| crystal | space group | system | theory | remark | result |
|---|---|---|---|---|---|
| zinc-blende Ge0.5Si0.5 | F-43m, #216 | palladium on the germanium site (PdGe), using elemental reference phases for the atomic chemical potentials | rev-vdW-DF2 with HSE06 band edges | not checked against measurements | formation energy ΔEf with the Fermi level at the center of the bandgap 0.75 eV; equilibrium charge state for a mid-gap Fermi level 0.00 e |
| rhombohedral AlF3 | - | tantalum interstitial (Ta(i)), using elemental reference phases for the atomic chemical potentials | r2SCAN with HSE06 band edges | a lower state may be missing; an unsure finite-size correction; not checked against measurements | formation energy ΔEf with the Fermi level at the center of the bandgap 5.78 eV; equilibrium charge state for a mid-gap Fermi level 2 e |
| B-Nb2O5 | C2/c | Mo on Nb's site, with the pure elements as reservoirs | rev-vdW-DF2 with HSE06 band edges | not checked against measurements | formation energy ΔEf with the Fermi level at the center of the bandgap 1.95 eV; equilibrium charge state for a mid-gap Fermi level 1 e |
| anosovite-type Ta3N5 | - | copper interstitial (Cu(i)), using elemental reference phases for the atomic chemical potentials | rev-vdW-DF2 with HSE06 band edges | a lower state may be missing; not checked against measurements | formation energy ΔEf with the Fermi level at the center of the bandgap 0.31 eV; equilibrium charge state for a mid-gap Fermi level 1 e |
| beta-Si3N4 | - | aluminum on the silicon site (AlSi), using elemental reference phases for the atomic chemical potentials | hybrid DFT (HSE06) | not checked against measurements | formation energy ΔEf with the Fermi level at the center of the bandgap -0.57 eV; equilibrium charge state for a mid-gap Fermi level -1 e; E_form at the VBM (q = 0) 1.71 eV; E_form at the VBM (q = -1) 2.32 eV |
| bixbyite In2O3 | Ia-3 | Mn on In's site, on the 24d site with 6 O neighbours at a mean 2.19 Å, with the pure elements as reservoirs | r2SCAN with HSE06 band edges | a lower state may be missing; not checked against measurements | formation energy ΔEf with the Fermi level at the center of the bandgap -1.11 eV; equilibrium charge state for a mid-gap Fermi level 1 e |
| CdI2-type HfS2 | - | hydrogen interstitial (H(i)), using elemental reference phases for the atomic chemical potentials | r2SCAN+rVV10 with HSE06 band edges | not checked against measurements | formation energy ΔEf with the Fermi level at the center of the bandgap 0.27 eV; equilibrium charge state for a mid-gap Fermi level 1 e |
| wurtzite BeO | - | germanium on the beryllium site (GeBe), using elemental reference phases for the atomic chemical potentials | hybrid DFT (HSE06) | not checked against measurements | formation energy ΔEf with the Fermi level at the center of the bandgap 8.04 eV; equilibrium charge state for a mid-gap Fermi level 2 e; E_form at the VBM (q = +2) -1.52 eV; E_form at the VBM (q = 0) 8.55 eV; E_form at the VBM (q = -1) 15.90 eV; E_form at the VBM (q = -2) 23.56 eV |
| α-quartz SiO2 | P3221, #154 | hafnium on the silicon site (HfSi), using elemental reference phases for the atomic chemical potentials | r2SCAN with HSE06 band edges | not converged with the cell's size; not checked against measurements | formation energy ΔEf with the Fermi level at the center of the bandgap -0.81 eV; equilibrium charge state for a mid-gap Fermi level 0.00 e |
| sinoite (Si2ON2) | - | yttrium on the silicon site (YSi), using elemental reference phases for the atomic chemical potentials | rev-vdW-DF2 with HSE06 band edges | not converged with the cell's size; not checked against measurements | formation energy ΔEf with the Fermi level at the center of the bandgap 1.01 eV; equilibrium charge state for a mid-gap Fermi level -1 e |
| tetragonal ZrO2 | - | potassium interstitial (K(i)), using elemental reference phases for the atomic chemical potentials | r2SCAN with HSE06 band edges | a lower state may be missing; not checked against measurements | formation energy ΔEf with the Fermi level at the center of the bandgap 4.46 eV; equilibrium charge state for a mid-gap Fermi level 1 e |
| 2H-MoSe2 | - | carbon on the molybdenum site (CMo), using elemental reference phases for the atomic chemical potentials | hybrid DFT (HSE06) | a hybrid suits this metal reservoir poorly; not checked against measurements | formation energy ΔEf with the Fermi level at the center of the bandgap 7.32 eV; equilibrium charge state for a mid-gap Fermi level -1 e; E_form at the VBM (q = +1) 7.51 eV; E_form at the VBM (q = 0) 7.67 eV; E_form at the VBM (q = -1) 8.03 eV; E_form at the VBM (q = -2) 9.20 eV |